DFT results

Q: What does PET-OMat-S (machine-learned potential) give for Ba2La2NaAgS6 [Amm2] (remark: doubtful: the cell and its end members may not have kept one structure)?
A: The energy of mixing from BaLaAgS3 and BaLaNaS3 in the Cmcm structure is -0.084 meV/atom.